DFT results

LAK on r2SCAN geometries gives an H atom (neighbours Zn at 1.63 Å (which has 3 O), Ga at 1.84 Å (5 O); nearest O at 2.55 and 2.57 Å) at an O vacancy holding two H (charge 0; as two H on metals; the missing O was bonded to 1 In, 1 Ga and 1 Zn; nearest metals Ga at 1.8 Å, Zn at 2.2 Å, In at 2.3 Å, Zn at 2.8 Å and Ga at 3.6 Å) in amorphous-phase InGaZnO4 (remark: such values missed their lab check, which had only other elements; a learned potential made the glass; includes a lasting rearrangement of the glass) a ²H NMR quadrupolar coupling parameter C_Q of 0.061 MHz and a ηQ of 0.42.